Computed values

crystal  system  method  remark  photon energy of vertical emission on electron capture at charge 0, if radiative [eV]  vertical photoionization energy for electron emission from charge state -1 [eV]
monoclinic HfO2  substitutional Nb on the Hf site (Nb_Hf), spin magnetic moments of 1 and 2 μB in charge states 0 and -1, respectively  HSE06  such energies were too low in their lab check  0.29  2.11